DFT results

Compound	Space group	Theory	Remark	Result
Mn2Co3Ge	No. 164	r²SCAN	-	maximum magnetic moment on an individual atom 3.18 μ_B; magnetisation μ0M 1.53 T; spin polarization ratio at the Fermi energy (absolute value) 89 %; energy gain of the FM state over the most stable alternative spin configuration 55 meV per magnetic atom
GdGe39SbTe8Se31	No. 1	r²SCAN	the magnetic order is undecided	maximum magnetic moment on an individual atom 7.00 μ_B
Ti6Ta2Co17Al6Si	No. 225	r²SCAN	-	maximum magnetic moment on an individual atom 1.89 μ_B; magnetisation μ0M 0.39 T; spin polarization ratio at the Fermi energy (absolute value) 74 %; energy gain of the FM state over the most stable alternative spin configuration 9 meV per magnetic atom
NiCrO4	No. 63	r2SCAN+U+rVV10	-	maximum magnetic moment on an individual atom 1.66 μ_B; magnetisation μ0M 0.00 T; energy gain of the FM state over the most stable alternative spin configuration -7 meV per magnetic atom
Sr7In	No. 63	r²SCAN	-	maximum magnetic moment on an individual atom 0.15 μ_B; magnetisation μ0M 0.05 T; spin polarization ratio at the Fermi energy (absolute value) 16 %
Mn3Hf(SeO3)8	No. 2	HSE06	the magnetic order is undecided	maximum magnetic moment on an individual atom 2.61 μ_B; magnetisation μ0M 0.00 T; energy gain of the FM state over the most stable alternative spin configuration 0.0 meV per magnetic atom
RhPt2	No. 71	r2SCAN+rVV10	-	maximum magnetic moment on an individual atom 1.09 μ_B; magnetisation μ0M 0.51 T; spin polarization ratio at the Fermi energy (absolute value) 4 %; energy gain of the FM state over the most stable alternative spin configuration 30 meV per magnetic atom
Ti29TaN31	P3m1	r²SCAN	the magnetic order is undecided	maximum magnetic moment on an individual atom 0.13 μ_B; magnetisation μ0M 0.00 T; spin polarization ratio at the Fermi energy (absolute value) 3 %
Sr4Pd	No. 65	r2SCAN+rVV10	-	maximum magnetic moment on an individual atom 0.02 μ_B; magnetisation μ0M 0.02 T; spin polarization ratio at the Fermi energy (absolute value) 5 %
GdTiNbO6	No. 33	r²SCAN	-	maximum magnetic moment on an individual atom 6.86 μ_B; magnetisation μ0M 0.00 T; energy gain of the FM state over the most stable alternative spin configuration -1.3 meV per magnetic atom
V12Co8ZnSi3	R-3m	r²SCAN	the magnetic order is undecided	maximum magnetic moment on an individual atom 0.81 μ_B; magnetisation μ0M 0.54 T; spin polarization ratio at the Fermi energy (absolute value) 66 %; energy gain of the FM state over the most stable alternative spin configuration 0.0 meV per magnetic atom
SnNbO4	No. 65	r2SCAN+rVV10	-	maximum magnetic moment on an individual atom 0.35 μ_B; magnetisation μ0M 0.00 T; energy gain of the FM state over the most stable alternative spin configuration -59 meV per magnetic atom
Mg9V2O12	No. 12	r2SCAN+U	the magnetic order is undecided	maximum magnetic moment on an individual atom 1.57 μ_B; magnetisation μ0M 0.21 T; energy gain of the FM state over the most stable alternative spin configuration 0.0 meV per magnetic atom
Nb4Fe6AlSi	No. 164	r²SCAN	-	maximum magnetic moment on an individual atom 2.29 μ_B; magnetisation μ0M 0.00 T; spin polarization ratio at the Fermi energy (absolute value) 0.00 %; energy gain of the FM state over the most stable alternative spin configuration -23 meV per magnetic atom
Li2PaBr6	No. 58	r2SCAN+rVV10	the magnetic order is undecided	maximum magnetic moment on an individual atom 0.97 μ_B; magnetisation μ0M 0.05 T; energy gain of the FM state over the most stable alternative spin configuration 0.0 meV per magnetic atom
Ni5O2(OH)4F2	P2/m	r2SCAN+U	-	maximum magnetic moment on an individual atom 1.75 μ_B; magnetisation μ0M 0.16 T; energy gain of the FM state over the most stable alternative spin configuration -46 meV per magnetic atom
Cs2TiCl4	No. 15	r2SCAN+U	-	maximum magnetic moment on an individual atom 1.57 μ_B; magnetisation μ0M 0.00 T; energy gain of the FM state over the most stable alternative spin configuration -16 meV per magnetic atom
Mg3W2O10	P42/mnm	r2SCAN+U	-	maximum magnetic moment on an individual atom 0.77 μ_B; magnetisation μ0M 0.00 T; energy gain of the FM state over the most stable alternative spin configuration -2 meV per magnetic atom
Sc2MoAl3	No. 166	r²SCAN	the magnetic order is undecided	maximum magnetic moment on an individual atom 0.21 μ_B; magnetisation μ0M 0.00 T; spin polarization ratio at the Fermi energy (absolute value) 0.00 %; energy gain of the FM state over the most stable alternative spin configuration -2 meV per magnetic atom
CuNiVO4	No. 2	r2SCAN+U	-	maximum magnetic moment on an individual atom 1.68 μ_B; magnetisation μ0M 0.00 T; energy gain of the FM state over the most stable alternative spin configuration -29 meV per magnetic atom
Ni12In2AlTe2	No. 107	r²SCAN	the magnetic order is undecided	maximum magnetic moment on an individual atom 0.53 μ_B; magnetisation μ0M 0.09 T; spin polarization ratio at the Fermi energy (absolute value) 30 %; energy gain of the FM state over the most stable alternative spin configuration 0.0 meV per magnetic atom
CrSb2O6	C2/c	r2SCAN+U	-	maximum magnetic moment on an individual atom 2.43 μ_B; magnetisation μ0M 0.00 T; energy gain of the FM state over the most stable alternative spin configuration -8 meV per magnetic atom
KGd3O2NI3	No. 69	r2SCAN+rVV10	-	maximum magnetic moment on an individual atom 6.84 μ_B; magnetisation μ0M 0.00 T; energy gain of the FM state over the most stable alternative spin configuration -8 meV per magnetic atom
TiV19O20	P-1	r2SCAN+U	-	maximum magnetic moment on an individual atom 2.20 μ_B; magnetisation μ0M 0.03 T; energy gain of the FM state over the most stable alternative spin configuration -313 meV per magnetic atom